Calculated properties

Calculations on a free-standing ZrO$_{2}$ slab (parent phase: monoclinic P21/c, orientation: (010), cation layers: 6) (after adsorption of 2 NH$_{3}$ per 27 Å² on each of the two surfaces) with r2SCAN on r2SCAN+rVV10 geometries (remark: not checked against measurements) yield a surface energy (mean of both faces, relative to the crystal and free NH3 at 0 K) of 0.67 J/m², an energy relative to the bulk monoclinic (P21/c) phase and free NH3 at 0 K of 187.6 meV per cation and an energy change from the bare film (per NH3 taken up, negative if favorable) of -0.598 eV.
With DD-r2SCAN, we obtain for a Si dopant on a N site in gallium nitride (overall spin moment 0 μB when the defect charge is +3, 1 μB when it is +2) (remark: it has rearranged away from the named sites; one charge is never the lowest (negative U); the same atoms are lower as another defect; such values missed their lab check) a relaxation energy (charge +3, from the geometry of charge +2) of 0.64 eV, a Huang Rhys factor (charge +3, from the geometry of charge +2) of 23, an effective phonon energy (charge +3, along the +3/+2 configuration coordinate) of 23 meV, a relaxation energy (charge +2, from the geometry of charge +3) of 0.66 eV, a Huang Rhys factor (charge +2, from the geometry of charge +3) of 24 and an effective phonon energy (charge +2, along the +3/+2 configuration coordinate) of 23 meV.